Calculated properties

## Ba2MgAg3As4 (P-4m2, #115)
DFT-r2SCAN results
Fermi-level density of states: 0.16 per eV per atom

## Gd3Mg3TlIn2 (P-62m, #189)
DFT-r2SCAN results
Fermi-level density of states: 0.12 per eV per atom

## La2IrB10 (Pbam, #55)
DFT-r2SCAN results
Fermi-level density of states: 0.16 per eV per atom

## V2Se3 (C2/c, #15)
DFT-r2SCAN results
Fermi-level density of states: 0.23 per eV per atom

## TiFe6Al6 (Immm, #71)
DFT-r2SCAN results
Fermi-level density of states: 0.36 per eV per atom

## PtHg (P4/mmm, #123)
DFT-r2SCAN results
Fermi-level density of states: 0.24 per eV per atom

## La5RhAu2 (Pbam, #55)
DFT-r2SCAN results
Fermi-level density of states: 1.01 per eV per atom

## CaNi6Ga6 (Immm, #71)
DFT-r2SCAN results
Fermi-level density of states: 0.51 per eV per atom